Relaxed structures from a DFT study of Au on Al's site in YAl3N4 (Cm)

They can include metastable forms and reference structures, such as a clean host or a free molecule. Learned potentials proposed many of the starting structures, and made any amorphous part.

A periodic cell (Al26AuN36Y9, atomic moments summing to 1.6 μB), relaxed in r2SCAN with forces of up to 0.16 eV/Å left:
72
Lattice="0 -9.8123 0 9.1326 0 5.0285 -8.6343 -4.9061 5.0669" pbc="T T T"
N 0.13 -8.201 1.298
N 0.165 -4.905 1.331
N 0.128 -1.61 1.3
Al 1.838 -8.191 2.045
Al 1.836 -1.622 2.048
Al 1.873 -4.905 2.063
Al -1.333 -8.182 2.441
Al -1.32 -4.907 2.429
Al -1.334 -1.633 2.443
Al 4.453 -9.804 2.557
N -1.229 -9.814 3.436
N -1.196 -6.539 3.42
N 4.728 -4.899 3.403
N -1.2 -3.279 3.422
N 4.631 -8.133 3.486
N 4.632 -1.666 3.483
N 1.284 -8.203 3.879
N 1.328 -4.91 3.925
N 1.277 -1.617 3.887
N -4.619 -9.812 3.983
N -4.6 -6.536 3.997
N -4.598 -3.277 3.999
N 6.984 -9.8 4.168
Al 0.396 -9.813 4.418
Al 0.441 -6.562 4.394
Al 6.337 -4.9 4.44
Al 0.436 -3.264 4.398
Al -5.497 -11.451 4.494
Al -5.496 -8.174 4.498
Al 6.239 -8.122 4.524
Al -5.509 -4.907 4.509
Al 6.24 -1.677 4.52
Y 3.251 -4.91 5.037
Y 3.137 -11.467 5.083
Y -8.616 -11.446 5.057
Y -2.7 -9.809 5.067
Y 3.135 -8.161 5.086
Y -2.666 -6.509 5.065
Y -2.663 -3.286 5.07
N 0.296 -12.867 6.374
N -2.56 -11.467 6.405
N 3.372 -9.816 6.393
N -2.552 -8.144 6.401
N 0.32 -6.772 6.359
N 3.426 -6.522 6.398
N 3.416 -3.294 6.399
N -5.815 -11.452 6.508
N 0.126 -9.823 6.504
N -5.814 -8.17 6.51
N 6.024 -8.159 6.547
N -5.839 -4.907 6.526
N -2.783 -4.897 6.473
N 6.06 -4.904 6.492
N 6.026 -1.652 6.543
Al -0.844 -11.433 7.133
Al 5.074 -9.813 7.141
Al -0.831 -8.2 7.122
Al 5.104 -6.53 7.153
Au -0.814 -5.015 7.183
Al 5.097 -3.28 7.153
Al -4.063 -11.45 7.508
Al 1.901 -9.814 7.512
Al -4.056 -8.163 7.505
Al 1.95 -6.555 7.493
Al 1.935 -3.265 7.494
N 2.031 -11.451 8.489
N 2.033 -8.179 8.49
N 2.022 -4.91 8.477
N -1.424 -11.455 9.008
N -1.421 -8.159 9
Y 0.428 -4.904 10.016
Y 0.516 -8.178 10.084

A periodic cell (Al26AuN36Y9, charge +2), relaxed in r2SCAN with forces of up to 0.61 eV/Å left:
72
Lattice="0 -9.8123 0 9.1326 0 5.0285 -8.6343 -4.9061 5.0669" pbc="T T T"
Y 0.02 -9.758 0.012
N 0.11 -8.103 1.328
N 0.118 -4.908 1.31
N 0.126 -1.613 1.314
Al 1.799 -8.125 2.079
Al 1.815 -4.9 2.062
Al 1.807 -1.678 2.069
Al -1.38 -8.17 2.439
Al -1.369 -4.948 2.41
Al -1.393 -1.602 2.383
Al 4.293 -9.777 2.621
N -1.395 -3.257 3.313
N -1.217 -9.818 3.39
N 4.673 -8.157 3.394
N 4.645 -4.873 3.446
N 4.675 -1.59 3.395
N -1.282 -6.57 3.482
N 1.306 -8.223 3.911
N 1.216 -4.912 3.904
N 1.242 -1.677 3.907
N -4.626 -9.804 3.968
N -4.781 -3.297 3.952
N 7.164 -3.306 3.955
N -4.449 -6.561 4.109
Al 0.283 -3.286 4.215
N 7.038 -9.802 4.279
Al 0.385 -9.846 4.415
Al 0.403 -6.598 4.391
Al -5.478 -8.172 4.524
Al 6.246 -8.141 4.533
Al 6.264 -4.924 4.466
Al 6.245 -1.675 4.545
Al -5.518 -11.34 4.601
Al -5.472 -5.058 4.601
Y -2.827 -13.015 5.015
Y -2.698 -9.647 4.981
Y 3.182 -8.162 5.099
Y 3.122 -4.949 5.072
Y 3.136 -1.706 5.059
Y -2.496 -6.264 5.292
N -1.141 -4.345 6.032
N -0.448 -3.209 6.059
N -2.727 -11.354 6.291
N 0.327 -6.889 6.342
N 3.325 -9.859 6.356
N -2.546 -8.053 6.404
N 3.441 -6.545 6.447
N 3.488 -3.322 6.364
N -5.85 -11.428 6.545
N 0.07 -9.921 6.517
N -5.829 -8.179 6.525
N 5.985 -8.177 6.53
N 6.057 -4.96 6.477
N -5.855 -4.906 6.541
N 5.984 -1.647 6.504
Al -1.051 -11.399 7.097
Al 5.028 -9.827 7.119
Al -0.839 -8.291 7.128
Al 5.206 -3.317 7.067
Al 5.127 -6.55 7.206
Al -4.126 -11.387 7.5
Al 1.885 -9.864 7.512
Al -4.071 -8.163 7.488
Al 1.955 -6.623 7.517
Au -0.697 -5.58 7.632
Al 2.655 -3.322 7.951
N 2.061 -11.472 8.534
N 2.051 -8.23 8.509
N 2.113 -5.006 8.554
N -1.52 -11.468 8.949
Y 0.437 -11.425 10.02
Y 0.487 -8.159 10.071

A periodic cell (Al26AuN36Y9, charge +2, atomic moments summing to 1.4 μB), relaxed in r2SCAN with forces of up to 0.60 eV/Å left:
72
Lattice="0 -9.8123 0 9.1326 0 5.0285 -8.6343 -4.9061 5.0669" pbc="T T T"
N 0.106 -8.107 1.324
N 0.113 -4.922 1.306
N 0.136 -1.623 1.316
Al 1.795 -8.125 2.064
Al 1.806 -4.904 2.063
Al 1.813 -1.691 2.065
Al -1.38 -8.186 2.43
Al -1.371 -4.964 2.406
Al -1.395 -1.602 2.362
Al 4.225 -9.781 2.669
N -1.391 -3.268 3.283
N -1.218 -9.834 3.395
N 4.676 -8.16 3.369
N 4.676 -1.58 3.397
N -1.296 -6.587 3.504
N 4.615 -4.871 3.47
N 1.313 -8.237 3.891
N 1.191 -4.913 3.907
N 1.25 -1.685 3.908
N -4.623 -9.814 3.965
N -4.772 -3.305 3.956
N 7.136 -3.338 3.964
N -4.44 -6.578 4.119
Al 0.271 -3.274 4.18
N 7.064 -9.807 4.276
Al 0.389 -9.853 4.415
Al 0.403 -6.625 4.391
Al -5.483 -8.183 4.531
Al 6.262 -8.162 4.508
Al 6.245 -4.937 4.477
Al 6.27 -1.669 4.528
Al -5.521 -11.339 4.605
Al -5.459 -5.065 4.599
Y -2.803 -12.916 4.975
Y -2.702 -9.578 4.978
Y -8.598 -14.68 5.071
Y 3.185 -8.162 5.1
Y 3.094 -4.96 5.088
Y 3.146 -1.716 5.064
Y -2.515 -6.231 5.297
N -0.486 -12.957 6.042
N -1.183 -4.255 6.079
N -2.74 -11.272 6.308
N 0.384 -6.925 6.321
N 3.326 -9.862 6.354
N -2.544 -8.008 6.423
N 3.497 -3.334 6.369
N -5.857 -11.427 6.543
N 0.075 -9.905 6.521
N -5.825 -8.188 6.53
N 5.986 -8.186 6.523
N 3.448 -6.558 6.46
N 6.059 -4.983 6.487
N -5.845 -4.915 6.534
N 5.983 -1.658 6.498
Al -1.069 -11.336 7.102
Al 5.033 -9.836 7.112
Al -0.829 -8.265 7.14
Al 5.216 -3.334 7.056
Al 5.129 -6.566 7.209
Al -4.141 -11.369 7.501
Al 1.886 -9.867 7.514
Al -4.071 -8.163 7.506
Al 1.957 -6.643 7.529
Au -0.627 -5.624 7.637
Al 2.664 -3.333 7.955
N 2.073 -11.48 8.53
N 2.053 -8.247 8.524
N 2.141 -5.015 8.556
N -1.528 -11.47 8.948
Y 0.439 -11.432 10.006
Y 0.467 -8.164 10.059

A periodic cell (Al26AuN36Y9, charge -2), relaxed in r2SCAN with forces of up to 0.17 eV/Å left:
72
Lattice="0 -9.8123 0 9.1326 0 5.0285 -8.6343 -4.9061 5.0669" pbc="T T T"
N 0.126 -8.175 1.274
N 0.179 -4.873 1.301
N 0.122 -1.582 1.269
Al 1.829 -8.185 2.024
Al 1.825 -1.59 2.026
Al 1.877 -4.878 2.056
Al -1.333 -8.157 2.415
Al -1.3 -4.876 2.423
Al -1.324 -1.607 2.428
Al 4.47 -9.81 2.491
N -1.222 -9.782 3.432
N -1.168 -6.506 3.375
N 4.699 -4.91 3.43
N -1.16 -3.25 3.392
N 4.639 -8.147 3.48
N 4.638 -1.657 3.496
N 1.292 -8.189 3.85
N 1.333 -4.881 3.911
N 1.286 -1.579 3.851
N -4.537 -13.044 4.016
N -4.621 -9.79 3.983
N -4.583 -6.54 3.99
N 7.178 -3.288 3.963
N 6.992 -9.783 4.278
Al 0.402 -9.79 4.418
Al 0.446 -6.546 4.368
Al 0.446 -3.218 4.432
Al -5.478 -11.443 4.489
Al -5.493 -8.149 4.488
Al 6.249 -8.128 4.523
Al -5.434 -4.879 4.524
Al 6.319 -4.915 4.457
Al 6.249 -1.655 4.538
Y 3.118 -11.445 5.08
Y -2.7 -9.836 5.067
Y 3.13 -8.139 5.072
Y -2.628 -6.556 5.058
Y 3.231 -4.88 5.061
Y -2.571 -3.305 5.112
N 0.327 -12.796 6.345
N 0.343 -6.849 6.272
N -2.904 -4.946 6.312
N -2.55 -11.454 6.438
N 3.37 -9.79 6.39
N -2.568 -8.204 6.42
N 3.415 -6.509 6.394
N 3.436 -3.256 6.404
N -5.814 -11.436 6.507
N 0.125 -9.799 6.513
N -5.81 -8.147 6.51
N -5.875 -4.887 6.517
N 6.058 -4.892 6.506
N 6.01 -8.134 6.56
N 6.023 -1.637 6.572
Al -0.8 -11.447 7.11
Al 5.072 -9.792 7.14
Al -0.835 -8.191 7.121
Al 5.09 -6.515 7.162
Al 5.107 -3.254 7.177
Au -0.828 -5.427 7.416
Al -4.055 -11.456 7.516
Al 1.893 -9.793 7.507
Al -4.05 -8.161 7.524
Al 1.899 -6.512 7.475
Al 1.898 -3.24 7.454
N 2.048 -11.427 8.492
N 2.032 -8.153 8.486
N 2.123 -4.866 8.464
N -1.425 -11.45 9.013
Y 0.476 -4.879 9.954
Y 0.517 -11.425 10.065
Y 0.494 -8.145 10.053

A periodic cell (Al26AuN36Y9, charge -1, atomic moments summing to 0.8 μB), relaxed in r2SCAN with forces of up to 0.19 eV/Å left:
72
Lattice="0 -9.8123 0 9.1326 0 5.0285 -8.6343 -4.9061 5.0669" pbc="T T T"
N 0.137 -8.169 1.283
N 0.174 -4.868 1.314
N 0.128 -1.578 1.274
Al 1.846 -8.174 2.028
Al 1.837 -1.594 2.026
Al 1.876 -4.878 2.061
Al -1.326 -8.153 2.426
Al -1.303 -4.874 2.431
Al -1.32 -1.609 2.437
Al 4.474 -9.812 2.538
N -1.22 -9.78 3.427
N -1.178 -6.508 3.4
N 4.714 -4.904 3.419
N -1.178 -3.246 3.415
N 4.634 -8.133 3.474
N 4.628 -1.668 3.5
N 1.286 -1.578 3.847
N 1.297 -8.184 3.855
N 1.332 -4.879 3.917
N -4.617 -9.793 3.978
N -4.595 -6.522 3.989
N -4.551 -3.26 4.02
N 6.967 -9.782 4.215
Al 0.404 -9.789 4.412
Al 0.451 -6.544 4.374
Al 6.331 -4.905 4.446
Al 0.444 -3.216 4.434
Al -5.481 -11.446 4.489
Al -5.493 -8.157 4.489
Al 6.24 -8.107 4.516
Al -5.488 -4.885 4.499
Al 6.237 -1.67 4.537
Y 3.11 -11.463 5.091
Y -2.695 -9.839 5.057
Y 3.136 -8.15 5.072
Y -2.654 -6.558 5.056
Y 3.241 -4.885 5.05
Y -2.594 -3.312 5.117
N 0.323 -12.798 6.346
N 0.325 -6.82 6.298
N -2.549 -11.468 6.42
N 3.375 -9.8 6.388
N -2.566 -8.193 6.405
N 3.423 -6.514 6.391
N -2.782 -4.956 6.441
N 3.431 -3.277 6.417
N -5.811 -11.431 6.503
N 0.127 -9.799 6.503
N -5.809 -8.149 6.503
N 6.022 -8.136 6.549
N -5.835 -4.885 6.508
N 6.066 -4.891 6.499
N 6.03 -1.637 6.56
Al -0.799 -11.446 7.102
Al 5.075 -9.795 7.137
Al -0.835 -8.206 7.11
Al 5.1 -6.513 7.151
Al 5.109 -3.263 7.172
Au -0.85 -5.356 7.353
Al 1.884 -3.241 7.449
Al -4.056 -11.445 7.507
Al 1.896 -9.803 7.504
Al -4.055 -8.165 7.517
Al 1.933 -6.537 7.478
N 2.047 -11.436 8.492
N 2.036 -8.163 8.482
N 2.045 -4.886 8.46
N -1.421 -11.446 9.003
N -1.44 -8.174 9.01
Y 0.436 -4.874 9.993
Y 0.519 -11.416 10.072
Y 0.504 -8.14 10.062

A periodic cell (Al26AuN36Y9, charge +1, atomic moments summing to 0.7 μB), relaxed in r2SCAN with forces of up to 0.22 eV/Å left:
72
Lattice="0 -9.8123 0 9.1326 0 5.0285 -8.6343 -4.9061 5.0669" pbc="T T T"
N 0.106 -8.277 1.197
N 0.096 -1.554 1.205
N 0.121 -4.907 1.374
Al 1.824 -8.215 1.981
Al 1.817 -1.607 1.982
Al 1.852 -4.907 2.058
Al -1.327 -8.199 2.416
Al -1.337 -1.632 2.423
Al -1.361 -4.907 2.475
Al 4.384 -9.823 2.693
N -1.237 -9.82 3.397
N 4.697 -4.897 3.417
N 4.522 -8.085 3.486
N -1.281 -6.575 3.479
N -1.287 -3.259 3.495
N 4.536 -1.725 3.482
N 6.694 -9.795 3.708
N 1.248 -8.22 3.793
N 1.254 -1.606 3.801
N -4.6 -9.819 3.943
N 1.33 -4.91 3.911
N -4.5 -6.534 4.062
N -4.488 -3.301 4.085
Al 0.42 -6.606 4.344
Al 0.414 -3.22 4.349
Al 0.378 -9.821 4.368
Al -5.447 -11.465 4.505
Al -5.454 -8.178 4.502
Al 6.153 -8.036 4.477
Al -5.478 -4.909 4.525
Al 6.316 -4.901 4.454
Al 6.146 -1.768 4.472
Y -2.692 -9.792 5.01
Y 3.045 -11.512 5.114
Y -8.613 -11.44 5.063
Y -8.615 -8.192 5.056
Y 3.031 -8.125 5.113
Y 3.246 -4.911 5.091
Y -2.606 -6.384 5.279
Y -2.571 -3.412 5.371
N 3.364 -9.818 6.35
N 0.318 -12.706 6.355
N -2.592 -11.443 6.401
N -2.583 -8.119 6.391
N 0.354 -6.952 6.351
N -5.848 -11.447 6.482
N 0.123 -9.817 6.5
N -5.845 -8.183 6.478
N 6.051 -8.186 6.466
N 3.46 -6.528 6.458
N -5.742 -4.913 6.524
Au -0.08 -4.935 6.513
N 6.072 -4.908 6.496
N 3.451 -3.297 6.47
N 6.045 -1.636 6.468
Al -0.841 -11.373 7.129
Al 5.072 -9.817 7.093
Al -0.835 -8.249 7.116
Al 5.155 -6.538 7.189
Al 5.151 -3.288 7.207
N -2.286 -4.729 7.398
Al -4.137 -11.41 7.494
Al 1.926 -9.821 7.524
Al -4.128 -8.199 7.487
Al 1.988 -6.598 7.546
Al 1.97 -3.231 7.547
N 2.067 -11.438 8.523
N 2.069 -8.205 8.52
N 2.009 -4.918 8.55
N -1.433 -11.444 8.988
N -1.431 -8.17 8.981
Y 0.2 -4.912 9.839

A periodic cell (Al26AuN36Y9, charge +3, atomic moments summing to 0.7 μB), relaxed in r2SCAN with forces of up to 0.35 eV/Å left:
72
Lattice="0 -9.8123 0 9.1326 0 5.0285 -8.6343 -4.9061 5.0669" pbc="T T T"
Y 0.019 -9.776 0.023
N 0.107 -8.106 1.336
N 0.104 -4.913 1.333
N 0.114 -1.636 1.329
Al 1.799 -8.114 2.068
Al 1.813 -4.906 2.062
Al 1.805 -1.693 2.058
Al -1.389 -8.176 2.436
Al -1.387 -4.956 2.424
Al -1.411 -1.611 2.39
Al 4.214 -9.807 2.656
N 4.697 -8.186 3.344
N -1.22 -9.821 3.386
N 4.651 -4.889 3.44
N -1.419 -3.267 3.359
N 4.66 -1.601 3.401
N -1.3 -6.58 3.512
N 1.322 -8.216 3.902
N 1.207 -4.908 3.909
N -4.791 -3.303 3.95
N 7.156 -3.298 3.942
N 1.24 -1.67 3.897
N -4.622 -9.806 3.962
N -4.444 -6.566 4.112
Al 0.296 -3.273 4.141
N 7.052 -9.815 4.263
Al 0.389 -9.832 4.399
Al 0.402 -6.609 4.395
Al -5.479 -8.178 4.526
Al 6.265 -8.155 4.514
Al 6.262 -4.922 4.472
Al 6.242 -1.674 4.546
Al -5.521 -11.332 4.599
Al -5.484 -5.07 4.591
Y -2.862 -13.03 5.032
Y -2.695 -9.65 4.974
Y 3.214 -8.156 5.085
Y 3.128 -4.949 5.061
Y 3.129 -1.714 5.068
Y -2.529 -6.3 5.293
N -1.024 -4.23 6.082
N -0.364 -3.161 6.09
N -2.691 -11.367 6.291
N 0.332 -6.87 6.349
N 3.327 -9.852 6.35
N -2.553 -8.054 6.407
N 3.437 -6.544 6.449
N 3.481 -3.333 6.37
N -5.843 -11.423 6.54
N 0.082 -9.887 6.514
N -5.834 -8.188 6.523
N 5.981 -8.173 6.512
N 6.055 -4.963 6.483
N -5.857 -4.918 6.526
N 5.98 -1.657 6.5
Al -1.039 -11.304 7.128
Al 5.031 -9.829 7.111
Al -0.83 -8.271 7.125
Al 5.197 -3.324 7.059
Al 5.122 -6.558 7.201
Al -4.12 -11.392 7.486
Al 1.895 -9.852 7.518
Al -4.087 -8.176 7.494
Al 1.959 -6.629 7.526
Au -0.73 -5.573 7.604
Al 2.639 -3.326 7.95
N 2.066 -11.468 8.53
N 2.053 -8.229 8.518
N 2.099 -5.008 8.556
N -1.511 -11.464 8.952
Y 0.449 -11.426 10.026
Y 0.481 -8.174 10.066

A periodic cell (Al26AuN36Y9, charge -1, atomic moments summing to 0.8 μB), relaxed in r2SCAN with forces of up to 0.18 eV/Å left:
72
Lattice="0 -9.8123 0 9.1326 0 5.0285 -8.6343 -4.9061 5.0669" pbc="T T T"
Y -0.041 -9.795 0.028
N 0.42 -8.18 1.296
N 0.182 -4.927 1.346
N 0.186 -1.681 1.273
Al 2.122 -8.119 2.028
Al 1.914 -1.666 1.986
Al 1.898 -4.897 2.07
Al -1.303 -1.675 2.381
Al -1.301 -4.936 2.46
Al -0.355 -8.181 2.924
N -1.17 -9.828 3.264
N 4.628 -8.17 3.328
N 4.746 -4.879 3.421
N -1.214 -3.282 3.424
N 4.728 -1.632 3.425
N -1.07 -6.524 3.506
N 1.36 -7.906 3.812
N 1.422 -1.879 3.783
N -4.57 -9.803 3.944
N 7.165 -9.784 3.945
N -4.606 -6.532 3.923
N 7.134 -6.58 3.995
N 1.349 -4.846 3.962
N -4.6 -3.267 3.984
N 7.172 -3.232 4.007
Al 0.41 -3.294 4.447
Al -5.471 -11.423 4.497
Al -5.459 -8.172 4.478
Al 6.206 -8.184 4.463
Al -5.497 -4.908 4.475
Al 6.32 -4.904 4.486
Al 6.309 -1.611 4.487
Al 0.51 -6.406 4.586
Au 0.412 -10.203 4.956
Y -2.599 -9.786 4.972
Y -2.668 -6.541 4.991
Y 3.256 -4.871 5.034
Y 3.218 -1.656 5.035
Y -2.68 -13.063 5.072
Y 3.203 -8.203 5.072
Y 9.091 -6.577 5.052
N 5.656 -8.188 6.279
N -2.528 -11.395 6.383
N 3.27 -9.878 6.417
N -2.54 -8.164 6.368
N 3.269 -6.499 6.358
N -2.53 -4.922 6.374
N 3.369 -3.264 6.422
N -5.696 -11.372 6.481
N -5.753 -8.189 6.478
N -5.724 -4.941 6.482
N 6.032 -4.923 6.516
N 6.023 -1.633 6.497
N 0.12 -6.518 6.582
N 0.114 -3.264 6.558
N 0.049 -9.77 7.034
Al 5.024 -9.786 7.08
Al 5.009 -6.58 7.061
Al 5.079 -3.269 7.148
Al -0.889 -11.449 7.236
Al -0.898 -8.125 7.23
Al -0.858 -4.891 7.171
Al -4.006 -11.398 7.487
Al -4.015 -8.168 7.488
Al 1.879 -6.521 7.541
Al -4.016 -4.931 7.48
Al 1.897 -3.263 7.542
Al 1.897 -9.819 7.62
N 2.071 -8.146 8.525
N 1.994 -4.897 8.533
N 2.026 -11.465 8.574
Y 0.519 -8.224 10.053

A periodic cell (Al26AuN36Y9, charge -2), relaxed in r2SCAN with forces of up to 0.17 eV/Å left:
72
Lattice="0 -9.8123 0 9.1326 0 5.0285 -8.6343 -4.9061 5.0669" pbc="T T T"
Y -0.023 -9.839 0.083
N 0.148 -8.118 1.32
N 0.113 -4.935 1.31
N 0.151 -1.746 1.319
Al 1.872 -8.114 2.05
Al 1.873 -1.751 2.048
Al 1.818 -4.933 2.062
Al -1.419 -8.138 2.334
Al -1.418 -1.726 2.33
Al -1.363 -4.932 2.44
N -1.619 -9.839 2.97
N 4.667 -8.207 3.408
N -1.278 -6.57 3.435
N 4.683 -4.934 3.449
N -1.275 -3.294 3.433
N 4.668 -1.662 3.405
N 1.452 -7.815 3.858
N 1.19 -4.93 3.924
N 1.451 -2.04 3.857
N 7.126 -6.596 4.001
N -4.63 -6.548 3.966
N -4.629 -3.316 3.967
N 7.128 -3.274 4.003
N 7.183 -0.027 3.986
N -4.498 -9.839 4.064
Au 0.901 -9.834 4.15
Al -5.454 -11.45 4.507
Al -5.453 -8.228 4.505
Al 6.261 -8.205 4.467
Al 0.346 -6.515 4.465
Al -5.541 -4.932 4.486
Al 6.275 -4.935 4.497
Al 0.349 -3.345 4.463
Al 6.263 -1.664 4.464
Y -2.41 -9.839 4.991
Y 3.107 -4.934 4.99
Y 3.228 -11.445 5.105
Y 3.224 -8.234 5.108
Y -2.73 -6.583 5.078
Y -2.729 -3.291 5.076
N -2.56 -11.454 6.402
N -2.558 -8.229 6.403
N 5.939 -8.12 6.42
N 3.317 -6.52 6.385
N -2.579 -4.935 6.419
N 3.316 -3.346 6.384
N 5.941 -1.749 6.417
N -5.786 -11.437 6.491
N 3.433 -9.84 6.52
N -5.785 -8.243 6.489
N -5.832 -4.933 6.482
N 6.005 -4.933 6.511
N 0.074 -6.568 6.562
N 0.075 -3.298 6.562
N 0.066 -9.842 7.055
Al 5.019 -6.538 7.113
Al 5.019 -3.328 7.114
Al -0.892 -11.459 7.234
Al 5.209 -9.84 7.208
Al -0.89 -8.223 7.235
Al -0.883 -4.933 7.187
Al -4.054 -11.453 7.501
Al -4.054 -8.228 7.499
Al 1.875 -6.562 7.525
Al -4.094 -4.934 7.502
Al 1.875 -3.304 7.526
Al 1.901 -9.841 7.576
N 2.086 -11.504 8.528
N 2.085 -8.176 8.527
N 1.955 -4.933 8.526
Y 0.489 -11.448 10.009
Y 0.49 -8.23 10.013

A periodic cell (Al26AuN36Y9, charge -2), relaxed in r2SCAN with forces of up to 0.19 eV/Å left:
72
Lattice="0 -9.8123 0 9.1326 0 5.0285 -8.6343 -4.9061 5.0669" pbc="T T T"
Y -0.072 -9.781 0.084
N 0.428 -8.147 1.304
N 0.18 -4.921 1.335
N 0.195 -1.677 1.308
Al 1.929 -1.679 2.013
Al 2.118 -8.12 2.05
Al 1.894 -4.902 2.067
Al -1.338 -1.631 2.377
Al -1.292 -4.928 2.464
Al -0.408 -8.217 2.916
N -1.427 -9.738 3.073
N 4.61 -8.176 3.319
N 4.749 -4.883 3.417
N -1.205 -3.261 3.416
N 4.729 -1.639 3.406
N -1.077 -6.519 3.505
N 1.336 -7.938 3.824
N 1.525 -1.939 3.799
N 7.157 -9.789 3.949
N -4.617 -6.526 3.914
N -4.541 -9.8 3.983
N 7.136 -6.58 3.985
N 1.324 -4.87 3.952
N -4.597 -3.273 3.986
N 7.177 -3.235 4.004
Al 6.193 -8.176 4.447
Al 0.432 -3.279 4.438
Al -5.454 -11.417 4.5
Al -5.449 -8.181 4.48
Al -5.509 -4.908 4.487
Al 6.323 -4.905 4.482
Al 6.299 -1.622 4.475
Al 0.497 -6.428 4.582
Au 0.543 -10.25 4.993
Y -2.524 -9.793 4.955
Y 9.093 -6.571 5.039
Y -2.679 -6.549 4.979
Y 3.23 -4.855 5.009
Y -2.67 -13.071 5.066
Y 3.271 -11.442 5.086
Y 3.21 -8.215 5.101
N 5.615 -8.143 6.227
N -2.52 -11.414 6.377
N -2.533 -8.162 6.361
N 3.243 -6.471 6.353
N -2.53 -4.931 6.367
N 3.351 -3.287 6.439
N -5.697 -11.374 6.489
N 3.34 -9.851 6.481
N -5.75 -8.199 6.47
N -5.728 -4.943 6.485
N 6.034 -4.92 6.514
N 5.993 -1.674 6.45
N 0.114 -6.522 6.589
N 0.111 -3.281 6.573
Al 4.992 -6.564 7.045
N 0.05 -9.765 7.053
Al 5.13 -9.757 7.116
Al 5.069 -3.28 7.139
Al -0.875 -11.448 7.225
Al -0.894 -8.133 7.23
Al -0.861 -4.897 7.178
Al -4.001 -11.403 7.478
Al -4.014 -8.173 7.473
Al -4.02 -4.934 7.472
Al 1.906 -9.82 7.614
Al 1.869 -6.512 7.552
Al 1.882 -3.272 7.556
N 2.076 -8.142 8.531
N 2.04 -11.467 8.579
N 1.967 -4.898 8.569
Y 0.524 -8.201 10.059

A periodic cell (Al26AuN36Y9, charge -3, atomic moments summing to 0.6 μB), relaxed in r2SCAN with forces of up to 0.20 eV/Å left:
72
Lattice="0 -9.8123 0 9.1326 0 5.0285 -8.6343 -4.9061 5.0669" pbc="T T T"
Y -0.093 -9.789 0.139
N 0.169 -4.921 1.321
N 0.404 -8.15 1.353
N 0.183 -1.695 1.355
Al 2.112 -8.108 2.066
Al 1.879 -4.901 2.064
Al 1.92 -1.689 2.07
Al -1.424 -1.653 2.315
Al -1.292 -4.93 2.469
N -1.808 -9.688 2.73
Al -0.517 -8.288 2.924
N 4.627 -8.185 3.295
N 4.744 -4.899 3.441
N -1.222 -3.245 3.415
N 4.727 -1.648 3.383
N -1.09 -6.532 3.498
N 1.436 -7.859 3.826
N 7.162 -9.801 3.95
N -4.596 -6.519 3.935
N 1.274 -4.854 3.941
N 1.572 -1.931 3.878
N -4.514 -9.796 4.02
N 7.144 -6.591 3.984
N -4.583 -3.289 3.995
N 7.179 -3.249 3.992
Al 6.199 -8.172 4.422
Al 6.295 -1.651 4.441
Al -5.422 -11.413 4.512
Al -5.424 -8.188 4.503
Al -5.513 -4.914 4.506
Al 6.327 -4.917 4.489
Al 0.425 -3.236 4.45
Al 0.487 -6.44 4.572
Au 0.459 -9.932 4.717
Y -2.428 -9.811 4.915
Y -2.661 -6.586 5.005
Y 9.107 -6.58 5.031
Y 3.18 -4.852 4.991
Y -2.664 -13.078 5.082
Y 3.327 -11.432 5.134
Y 3.28 -8.206 5.147
N 5.567 -8.082 6.166
N -2.51 -11.4 6.376
N -2.53 -8.22 6.372
N 3.236 -6.435 6.377
N -2.523 -4.948 6.369
N 3.336 -3.316 6.45
N 5.94 -1.763 6.371
N -5.697 -11.371 6.494
N 3.392 -9.845 6.523
N -5.754 -8.201 6.492
N -5.743 -4.946 6.497
N 6.043 -4.928 6.524
N 0.115 -6.532 6.596
N 0.111 -3.27 6.572
Al 5.319 -9.723 7.149
Al 4.988 -6.537 7.051
Al 5.055 -3.315 7.135
Al -0.851 -11.427 7.226
N 0.121 -9.811 7.185
Al -0.86 -8.201 7.215
Al -0.853 -4.907 7.182
Al -3.997 -11.402 7.474
Al -4.013 -8.198 7.476
Al -4.027 -4.942 7.467
Al 1.868 -6.509 7.569
Al 1.887 -3.28 7.574
Al 1.953 -9.825 7.65
N 2.081 -11.491 8.604
N 2.11 -8.127 8.556
N 1.948 -4.899 8.602
Y 0.526 -8.2 10.043

A periodic cell (Al26AuN36Y9, atomic moments summing to 1.6 μB), relaxed in r2SCAN with forces of up to 0.17 eV/Å left:
72
Lattice="0 -9.8123 0 9.1326 0 5.0285 -8.6343 -4.9061 5.0669" pbc="T T T"
Y -0.053 -9.822 0.117
N 0.112 -4.925 1.326
N 0.169 -8.12 1.379
N 0.166 -1.716 1.372
Al 1.913 -8.108 2.037
Al 1.908 -1.725 2.043
Al 1.825 -4.918 2.072
Al -1.43 -8.105 2.344
Al -1.433 -1.73 2.341
Al -1.38 -4.918 2.441
N -1.721 -9.824 2.928
N 4.649 -8.17 3.429
N -1.274 -6.549 3.449
N 4.709 -4.915 3.438
N -1.273 -3.286 3.444
N 4.653 -1.661 3.424
N 1.389 -7.851 3.868
N 1.212 -4.915 3.933
N 1.404 -1.98 3.875
N 7.17 -9.82 3.987
N 7.183 -6.562 3.978
N -4.653 -6.527 3.96
N -4.651 -3.295 3.96
N 7.184 -3.265 3.98
N -4.503 -9.817 4.067
Au 0.897 -9.821 4.212
Al -5.442 -11.428 4.509
Al -5.445 -8.208 4.509
Al 6.266 -8.171 4.463
Al 0.332 -6.472 4.489
Al -5.553 -4.911 4.49
Al 6.301 -4.914 4.485
Al 0.336 -3.352 4.482
Al 6.267 -1.66 4.461
Y -2.444 -9.827 4.996
Y 3.146 -4.913 4.984
Y -2.747 -13.096 5.07
Y 3.226 -11.418 5.123
Y 3.216 -8.22 5.124
Y -2.752 -6.54 5.074
N -2.552 -11.445 6.394
N -2.551 -8.199 6.392
N 5.951 -8.064 6.404
N 3.301 -6.51 6.383
N -2.583 -4.913 6.434
N 3.301 -3.317 6.384
N 5.95 -1.764 6.4
N -5.793 -11.423 6.494
N 3.515 -9.816 6.534
N -5.795 -8.221 6.494
N -5.829 -4.915 6.518
N 5.999 -4.914 6.496
N 0.085 -6.538 6.55
N 0.086 -3.289 6.551
N 0.102 -9.82 6.989
Al 5.014 -6.509 7.109
Al 5.014 -3.319 7.109
Al -0.897 -11.505 7.211
Al 5.351 -9.819 7.235
Al -0.897 -8.135 7.212
Al -0.889 -4.913 7.195
Al -4.047 -11.427 7.496
Al -4.048 -8.217 7.493
Al 1.864 -6.522 7.531
Al -4.082 -4.916 7.527
Al 1.863 -3.303 7.529
Al 1.976 -9.818 7.608
N 2.083 -11.466 8.504
N 2.082 -8.168 8.505
N 1.93 -4.912 8.554
Y 0.519 -11.455 10.052
Y 0.521 -8.205 10.055
